Calculated properties

r2SCAN predicts that TiVNi (P4/nmm) has a Fermi-level density of states of 0.83 per eV per atom.
r²SCAN+U gives CoCrGeO6 (P42nm) a Fermi-level density of states of 0.088 per eV per atom.
r2SCAN predicts that BaMo2H8 (Cm) has a Fermi-level density of states of 0.019 per eV per atom.
r2SCAN gives NiCuBi (P4/nmm) a Fermi-level density of states of 0.59 per eV per atom.
r2SCAN predicts that WCrMn (Imma) has a Fermi-level density of states of 0.98 per eV per atom.
r2SCAN predicts that FeCu5Al2 (P4/mmm) has a Fermi-level density of states of 0.34 per eV per atom.
r2SCAN predicts that Ni2InSe2S (Cc) has a Fermi-level density of states of 0.14 per eV per atom.
r2SCAN predicts that FeNi5Al6 (Cmmm) has a Fermi-level density of states of 0.36 per eV per atom.
r2SCAN predicts that Ba3Rh4Cu2 (C2/m) has a Fermi-level density of states of 0.54 per eV per atom.
r²SCAN+U+rVV10 gives CsAg2MoCl8 (P-1) a Fermi-level density of states of 0.22 per eV per atom.
r2SCAN gives LaPtSn3 (P21/m) a Fermi-level density of states of 0.33 per eV per atom.
r2SCAN predicts that Y2CuGa3 (Pmm2) has a Fermi-level density of states of 0.51 per eV per atom.
r2SCAN predicts that Y4Al (I4/m) has a Fermi-level density of states of 0.76 per eV per atom.
r²SCAN+rVV10 gives HfTeS (P3m1) a Fermi-level density of states of 0.036 per eV per atom.
r2SCAN predicts that V6MnAl (Amm2) has a Fermi-level density of states of 0.98 per eV per atom.
r2SCAN gives Nb5In (P4/mmm) a Fermi-level density of states of 0.74 per eV per atom.
r2SCAN predicts that ScMn4Ga8 (I4/mmm) has a Fermi-level density of states of 0.46 per eV per atom.
r2SCAN predicts that SrCa2Zn (Pnma) has a Fermi-level density of states of 0.82 per eV per atom.
r2SCAN gives Ni12ZnAs3 (P4/mmm) a Fermi-level density of states of 0.64 per eV per atom.
r2SCAN predicts that Y2Co17C (C2/m) has a Fermi-level density of states of 0.78 per eV per atom.
r2SCAN gives La5Ir2In2 (Cmce) a Fermi-level density of states of 0.74 per eV per atom.
r2SCAN gives Ta4GeB3 (P63/mmc) a Fermi-level density of states of 0.31 per eV per atom.
r2SCAN gives PtCu3Au (C2/c) a Fermi-level density of states of 0.30 per eV per atom.
r²SCAN+rVV10 predicts that AgBiAuSe3 (P21/m) has a Fermi-level density of states of 0.48 per eV per atom.